DFT (r2SCAN) gives CeV2Al20 [Fd-3m] an interband ε2 (3 eV) of 19 and an interband ε2 (5 eV) of 9.0. DFT (r2SCAN) gives the europium rhodium boride EuRh3B2 [#191] a permittivity at 633 nm (ε1) of -0.44 and a permittivity at 633 nm (ε2) of 21.